Compound & Space group & System & Method & Remark & Result \\
\hline
the reaction Si2H6* → SiH3SiH2* + H* on Sc/Si-terminated ScSi(010) (axes c < a < b) & - & - & r2SCAN+rVV10//rev-vdW-DF2 & not checked against measurements & reaction energy (each species adsorbed separately) -0.36 eV \\
(101) face of alpha-cristobalite SiO$_{2}$ carrying 4.9 hydroxyls per square nanometre as single silanols & - & Si atom (in C4H12N2Si; bonded to 2 N, and to O of the surface) of the adsorbed product of the step O-SiH(NMe2)2* + H → O-Si(NMe2)2* + H2 (earlier: SiH(NMe2)3 binds at O-H and loses NMe2 as HNMe2), coverage 0.61 per nm² & r2SCAN ΔSCF on r2SCAN+rVV10 geometries & its lab check passed, but had no case like this; the product may have lower forms & core-level Si 2p3/2 binding energy (from the vacuum level of the adsorbate-free surface, calibrated to one measured line) 106.93 eV; core-level Si 2p3/2 binding-energy shift (relative to the substrate's own line) -1.72 eV; initial-state part of the Si 2p3/2 shift (relative to the substrate's own line) -1.04 eV; final-state (screening) part of the Si 2p3/2 shift (relative to the substrate's own line) -0.68 eV \\
a-InGaZnO (In:Ga:Zn = 5:1:6) & - & O atom (neighbours Ga at 1.86 Å (which has 3 O), Zn at 1.98 Å (4 O), Zn at 2.19 Å (4 O), In at 2.19 Å (5 O); 2.81 Å from the defect) at an O vacancy (charge +1; the missing O was bonded to 1 In, 1 Ga and 2 Zn; nearest metals Ga at 1.7 Å, Zn at 1.8 Å, Zn at 2.0 Å, In at 2.6 Å and Zn at 3.3 Å) & r2SCAN & a learned potential made the glass; this form is never the stable one in HSE06 & net s spin on the atom (in its PAW sphere) 0.003 electrons; net p spin on the atom (in its PAW sphere) 0.045 electrons \\
CH$_{3}$CN* → CH$_{2}$CN* + H* on Co/Si-terminated CoSi(100) & - & - & harmonic transition-state theory on optB88-vdW//rev-vdW-DF2 & the same calculation in rev-vdW-DF2 missed its lab check on barriers & log10 of the forward rate constant in s⁻¹ (200 °C) 2.3; log10 of the forward rate constant in s⁻¹ (300 °C) 4.1; log10 of the forward rate constant in s⁻¹ (400 °C) 5.4; log10 of the backward rate constant in s⁻¹ (300 °C, per site at unit coverages) 7.8; log10 of the reaction probability per collision from the gas (300 °C) -1.7 \\
MoHCl$_{3}$ + Cl channel of gas-phase MoHCl$_{4}$ dissociation & - & - & CCSD(T)//ωB97X-D3(BJ) & not checked against measurements & bond dissociation energy at 0 K 2.28 eV \\
fcc Ir(111) / L12 Al3Sc(111) junction & - & listed from the bottom up, matched at 13:3 surface cells, strained by up to 1.1%, each crystal's close-packed rows turned from the last one's by 16° & r2SCAN & an idealized interface & net Bader charge per area of the lower Ir -12.3 e/nm²; net Bader charge per area of the upper Al3Sc 12.3 e/nm² \\
W (110), bare & - & bis(acetylacetonato)dioxomolybdenum adsorbed on a full inhibitor layer of aniline (bound by aniline → C6H6N* + ½ H2; 2.0 per nm²), 1.48 nm² cell & r2SCAN+rVV10 & - & shortest distance from the molecule's O to the surface's W 1.99 Å; shortest distance from the molecule's Mo to the surface's W 2.70 Å; height of the precursor's Mo above the undisturbed layer's top heavy atom -0.3 Å; net Bader charge of the adsorbed molecule -2.47 e \\
CHCHCH(ads) on CoSi$_{2}$(111) with Si termination & - & - & optB88-vdW//rev-vdW-DF2 & the same calculation in rev-vdW-DF2 missed its lab check & formation energy (against CH4(g) and H2(g)) 3.22 eV \\
P in place of one Rh atom in the top plane of the Rh(111) surface & - & - & RPBE on rescaled rev-vdW-DF2 geometries & the same calculation in rev-vdW-DF2 missed its lab check on pure metals & substitution energy (P taken from gaseous PH3 minus 3/2 H2, Rh returned to solid Rh) -1.13 eV; segregation energy (from the like site 4.3 Å deep, negative if this site is favored) -1.26 eV \\
a-InGaZnO (In:Ga:Zn = 3:1:1) & - & H atom (neighbours Zn at 1.76 Å (which has 3 O), In at 1.93 Å (4 O); nearest O at 2.65 and 2.75 Å) at an O vacancy holding two H (charge +2; as one H on metal and a hydroxyl; the missing O was bonded to 1 In and 3 Zn; nearest metals In at 2.0 Å, Zn at 2.1 Å, Zn at 2.3 Å, Zn at 2.8 Å and Zn at 3.1 Å) & r2SCAN & such values missed their lab check, which had only other elements; a learned potential made the glass & quadrupole coupling C_Q of ²H 0.060 MHz; field-gradient asymmetry η 0.14 \\
non-crystalline HfO$_{2}$ with 6.7 surface OH groups per square nanometer & - & reaction OH* + FC6H4NH2 → C6H5FN* + H2O, 1.19 nm² cell, gas at 10 Pa & transition-state theory on rev-vdW-DF2//r2SCAN+rVV10 & this method missed its lab check on sticking probabilities; a lower path may exist; one patch of a glass that a learned potential made & log10 of the net rate per site in s⁻¹, ignoring competing reactions (150 °C) -4.3; log10 of the net rate per site in s⁻¹, ignoring competing reactions (250 °C) -2.9; log10 of the net rate per site in s⁻¹, ignoring competing reactions (350 °C) -2.0; log10 of the net rate per site in s⁻¹, ignoring competing reactions (450 °C) -1.3 \\
hydroxylated wurtzite ZnO(0001) carrying 5.6 μ-OH per nm², after 0.9 HF per nm² were adsorbed & - & 1.08 nm² cell & r2SCAN+rVV10 & a rebuilt layer, which a real surface needn't reach; from a provisional projection; the polar slab has an unscreened field & mean H-O ICOHP (added H bonded to 1 O) -9.05 eV; mean H-O bond order ICOBI (added H bonded to 1 O) 0.72 \\
amorphous In-Ga-Zn oxide (In:Ga:Zn = 2:2:1) & - & O atom (bonded to 2 In and 1 Ga; 3.64 Å from the defect) at interstitial H (charge +1; as a hydroxyl; nearest metals Zn at 2.4 Å, In at 2.6 Å, In at 2.7 Å, Zn at 2.8 Å and Ga at 2.9 Å) & r2SCAN & not checked against measurements; a learned potential made the glass; without the cell's charged background, about 0.2 eV higher per unit of positive charge; with the core hole its sign may differ & initial-state O 1s binding-energy shift (relative to its element's mean in the defect-free film) -0.35 eV; initial-state O 1s binding-energy shift (relative to the same atom without the defect) 0.18 eV \\
H-terminated Si(111) (one H per surface Si atom) & - & etch step (*Si)SiH3 + HF(g) + H2O(g) → *SiH + H2O(g) + SiH3F(g) (HF breaking the last Si-Si back bond, with H2O as the proton's relay), 1.15 nm² cell & HSE06-D3(BJ)//r2SCAN+rVV10 & not checked against measurements & co-adsorption energy of both molecules before reaction (negative if bound) -0.66 eV; reaction energy (from the separated reactants to the separated products) -0.69 eV; reaction energy (from the separated reactants to the adsorbed products, before desorption) -1.15 eV; desorption energy of both gaseous products 0.46 eV \\
beta-Si$_{3}$N$_{4}$ (0001) with 6.0 OH and 6.0 NH groups per nm² & - & reaction Ru(tmm)(CO)3 → Ru(tmm)(CO)2* + CO (Ru(tmm)(CO)3 = tricarbonyl(trimethylenemethane)ruthenium) at a full inhibitor layer of bis(dimethylamino)dimethylsilane (bound by SiMe2(NMe2)2 + H* → SiC4H12N* + C2H7N; 2.0 per nm²), 1.50 nm² cell & HSE06-D3(BJ)//r2SCAN+rVV10 & not checked against measurements; from a constrained structure, not a true saddle; the slab has a lower form & transition-state energy (relative to the separated reactants) 3.32 eV; activation barrier (from the adsorbed state) 3.78 eV; shift of the transition-state energy by the inhibitor (inhibited less uninhibited surface, each at its best site) 2.18 eV \\
Sc-doped monoclinic HfO$_{2}$ (P21/c) with Sc on 12.5% of cation sites and charge-compensating vacancies on 3.12% of O sites & - & clamped to the polar phase's (001) plane at -2% biaxial strain, in its own lowest orientation, one quasi-random Hf28Sc4O62 cell & PBEsol & not checked against measurements & mean static permittivity (at fixed strain) 16.9; static permittivity normal to the film (at fixed strain, with its long axis along the film's normal and its twofold axis in the film's plane) 15.3; mean optical permittivity 4.91; lowest principal static permittivity (at fixed strain) 14.7; middle principal static permittivity (at fixed strain) 17.8; highest principal static permittivity (at fixed strain) 18.2 \\
beta-gallium(III) oxide & #12 & Sb-on-Ga substitution (SbGa), octahedral Ga site, neutral, averaged over directions & r2SCAN + T-matrix and Boltzmann transport & this method missed its lab check & threshold defect concentration (lowering the lattice thermal conductivity at 300 K by 10%) 2.1e+19 cm⁻³; threshold defect concentration (lowering the lattice thermal conductivity at 300 K by 50%) 3.7e+20 cm⁻³ \\
capacitor at V = 0 (film: wurtzite AlN (0001), both electrodes: NiSi$_{2}$ (111) with Si termination) & - & 8 cation planes thick, fluorite-type NiSi2 strained to fit the film, abrupt single-domain model & PBEsol with a finer k-mesh on r2SCAN+rVV10 geometries & the same calculation in r2SCAN+rVV10 missed its lab check; the electrode is strained by up to 5.8%; an electrode reconstructed; includes any change in the interface's bonding & change in the electron barrier on polarization switching (pointing away from the electrode minus toward it) -0.86 eV \\
peroxide defect formed by hole self-trapping (charge state +2) in amorphous In-Ga-Zn-O (In:Ga:Zn = 3:1:2) & - & on atoms within a few Å of an O site at the top of the valence band, originally bonded to Zn at 1.95 Å, Zn at 2.00 Å, In at 2.08 Å, Zn at 2.39 Å & HISS & a learned potential made the glass; not checked against measurements, and a related check on crystals missed; one site in one model & transition level below conduction band (+2/0) 1.45 eV; transition level above valence band (+2/0) 1.52 eV \\
reaction Ti(N(CH3)2)2Cl2* + H* → Ti(N(CH3)2)2Cl* + HCl* on Si-terminated C54-TiSi2(111) & - & - & harmonic transition-state theory on optB88-vdW//rev-vdW-DF2 & the same calculation in rev-vdW-DF2 missed its lab check on barriers & log10 of the forward rate constant in s⁻¹ (200 °C, per site at unit coverages) -6.7; log10 of the forward rate constant in s⁻¹ (300 °C, per site at unit coverages) -3.1; log10 of the forward rate constant in s⁻¹ (400 °C, per site at unit coverages) -0.6; log10 of the backward rate constant in s⁻¹ (300 °C, per site at unit coverages) 8.3 \\
gaseous Ti(iPr)(OMe)3⁻ & - & doublet, anion of: isopropyltrimethoxotitanium & ωB97X-D3(BJ) & - & Hirshfeld charge on the Ti atom 0.46 e; Hirshfeld charge on the isopropyl ligand -0.38 e; least positive Hirshfeld charge on one methoxo ligand -0.38 e; most positive Hirshfeld charge on one methoxo ligand -0.34 e; Hirshfeld spin population on the Ti atom 0.90; Hirshfeld spin population on the isopropyl ligand 0.03 \\
the gas-phase ligand exchange ZrCl4 + SiH2I2 → ZrCl3I + SiH2ClI & - & - & r2SCAN-D4//ωB97X-D3(BJ) & not checked against measurements & reaction enthalpy at 298 K 0.8 kJ/mol \\
amorphous silicon oxycarbide with 9% C and no H (modelled as Si42C10O64) & - & one Kr atom, at one cell's lowest site, centred 3.57 Å from the nearest atom of the undisturbed glass, closest contact Kr to O 3.57 Å & r2SCAN on r2SCAN+rVV10 geometries & not checked against measurements; the glass is a bond-switching model & solution energy (from the free gas, negative if bound) -0.09 eV \\
a-InGaZnO (In:Ga:Zn = 5:1:3) & - & O atom (bonded to 4 In; 3.91 Å from the defect) at an O vacancy holding one H (charge +1; as H on metal; the missing O was bonded to 3 In and 1 Ga; nearest metals Ga at 1.8 Å, In at 2.2 Å, In at 2.3 Å, In at 2.3 Å and In at 3.4 Å) & HSE06 on r2SCAN geometries & such values missed their lab check; a learned potential made the glass & quadrupole coupling C_Q of ¹⁷O 2.70 MHz \\
aqueous conversion of [PbCl2(H2O)] (trigonal pyramidal, singlet) to [PbCl2] (bent, singlet) & - & balanced by liquid water & ωB97M-V/SMD//B3LYP-D4 with no outer waters & not checked against measurements & standard Gibbs energy change at 25 °C 9.4 kJ/mol \\
the aqueous oxidation of the Si-Ge bond of SiH2F-GeH3 (a cluster model of SiGe) by HO2⁻ & - & 3 further explicit waters, etchant at 1 mol/L, multistep oxidation & ωB97M-V/SMD//B3LYP-D4 & this method missed its lab check; no saddle was found, so a constrained structure stands in for it & electronic energy of the first transition state relative to the separated reactants (Si-O forms) -23.3 kJ/mol \\
hydroxylated monoclinic ZrO2(-111), with 4.5 bridging OH per nm² & - & reaction O-[C3H9Si]* + MoO2Cl2 → O-MoO2Cl* + [C3H9Si]Cl at a full inhibitor layer of (dimethylamino)trimethylsilane (bound by SiMe3(NMe2) + H* → SiC3H9* + C2H7N; 3.0 per nm²), 1.33 nm² cell, gas at 10 Pa & transition-state theory on HSE06-D3(BJ)//r2SCAN+rVV10 & not checked against measurements; from a constrained structure, not a true saddle; the top may be a constrained point on the way into the layer; with estimated vibrations & log10 of the net rate per site in s⁻¹, ignoring competing reactions (250 °C) -6.7; log10 of the net rate per site in s⁻¹, ignoring competing reactions (400 °C) -5.5; log10 of the net rate per site in s⁻¹, ignoring competing reactions (550 °C) -4.8 \\
gaseous InMe3(SMe2) & - & name: (dimethyl sulfide)trimethylindium & B2GP-PLYP-D3(BJ)//ωB97X-D3(BJ) & not checked against measurements & vertical ionization energy 8.35 eV; adiabatic ionization energy 7.32 eV \\
Cu (111), bare & - & reaction [C6H8]H* + RuO4 → [C6H8]ORuO2(OH)* at a full inhibitor layer of 1-hexyne (bound by BuCCH → C6H9* + ½ H2; 6.1 per nm²), 1.48 nm² cell & optB88-vdW//r2SCAN+rVV10 & not checked against measurements; an unconfirmed saddle & transition-state energy (relative to the separated reactants) 0.27 eV \\
interstitial O in amorphous InGaZnO4 & - & charge -2, as an oxide ion, with O bonded to Zn at 1.92 Å, Zn at 1.97 Å, Zn at 1.99 Å, Zn at 2.00 Å & r2SCAN & a learned potential made the glass & highest harmonic wavenumber of the defect's atoms, with the host held 558 cm-1; Bader charge of that O -1.30 e \\
(100)-(2×1) Si$_{0.5}$Ge$_{0.5}$ with a single H on each dimer atom, after trading 4.9 H per nm² for F & - & removal of one surface atom as SiF3(g), 1.23 nm² cell & RPBE//r2SCAN+rVV10 & not checked against measurements; a rebuilt layer, which a real surface needn't reach; an upper bound; one random arrangement of the alloy & removal energy (at the easiest site found, with any ligands taken from the surface) 2.47 eV \\
CH$_{3}$O(ads) layer on TaN(10-11) (ε phase, N-term.) & - & 1.12 nm² cell & optB88-vdW//rev-vdW-DF2 & not checked against measurements & mean formation energy per adsorbate (0.9 per nm², against CH4(g), H2O(g) and H2(g)) -1.28 eV; mean formation energy per adsorbate (1.8 per nm², against CH4(g), H2O(g) and H2(g)) -1.29 eV; mean formation energy per adsorbate (3.6 per nm², against CH4(g), H2O(g) and H2(g)) -1.27 eV; mean formation energy per adsorbate (5.4 per nm², against CH4(g), H2O(g) and H2(g)) -1.13 eV; mean formation energy per adsorbate (6.3 per nm², against CH4(g), H2O(g) and H2(g)) -1.03 eV; mean formation energy per adsorbate (7.1 per nm², against CH4(g), H2O(g) and H2(g)) -0.95 eV \\